{"compound": "calcium zinc arsenide (CaZn2As2)", "space_group": "P-3m1", "system": "(0001) plane strained biaxially by -3%, remaining dimensions unchanged", "method": "GGA-PBEsol", "average electron effective mass [m_e]": 0.30}
{"compound": "LuScTe2BrCl", "space_group": "Pmm2", "system": "-3% isotropic strain within the (001) plane", "method": "PET-OMAD-S+D3(BJ) (machine-learned potential)", "V/N [Å³/atom]": 26.9}